DFT results

According to r2SCAN meta-GGA, monoclinic Ca2Pt6P in C2/m has a formation energy of -0.85 eV atom⁻¹.
According to r2SCAN meta-GGA, CeMn2GeN in Cmcm has a formation energy of -0.86 eV atom⁻¹.
At the r2SCAN meta-GGA level, tetragonal LiAgIn2S4 in I-42m shows a formation energy of -0.85 eV atom⁻¹.
According to r2SCAN meta-GGA, monoclinic Sc2V3Ge4 in P21/c has a formation energy of -0.68 eV atom⁻¹.
According to r2SCAN meta-GGA, rhombohedral Th3PuO8 in R-3m has a formation energy of -4.03 eV atom⁻¹.
At the r2SCAN+rVV10 level, Ba6Pt2Br3Cl in C2/m shows a formation energy of -1.65 eV atom⁻¹.
At the r2SCAN meta-GGA level, triclinic BaWN3 in P1 shows a formation energy of -0.74 eV atom⁻¹.
According to r2SCAN meta-GGA, tetragonal CeCuOS in P4/nmm has a formation energy of -2.22 eV atom⁻¹.
According to r2SCAN meta-GGA, ZrV2B4 in Immm has a formation energy of -0.85 eV atom⁻¹.
According to r2SCAN meta-GGA, hexagonal AlHf3N2 in P63/mmc has a formation energy of -1.41 eV atom⁻¹.
At the r2SCAN meta-GGA level, Au5Si in P1 shows a formation energy of 0.04 eV atom⁻¹.
At the r2SCAN+rVV10 level, monoclinic Tl2U2TiSe6 in C2/m shows a formation energy of -1.21 eV atom⁻¹.
According to r2SCAN meta-GGA, monoclinic EuSc3S6 in P21/m has a formation energy of -2.12 eV atom⁻¹.
According to r2SCAN meta-GGA, orthorhombic Na4Be(NH2)6 in Fdd2 has a formation energy of -0.48 eV atom⁻¹.
At the r2SCAN meta-GGA level, monoclinic Zr2GaSb in P21/m shows a formation energy of -0.71 eV atom⁻¹.
According to r2SCAN meta-GGA, monoclinic Ag2Au5 in C2/c has a formation energy of -0.05 eV atom⁻¹.